Calculated properties

Ag8As (space group I4/mmm), Au on the Ag site (Au_Ag) (next to 10 Ag and 2 As), 1 in 24 by SevenNet-l3i5 (machine-learned potential) → energy of substitution -0.11 eV
KScRu2O6 (space group Imm2), Bi on the Ru site (Bi_Ru), 1 in 6 by PBEsol (remark: doubtful) → energy of substitution 0.39 eV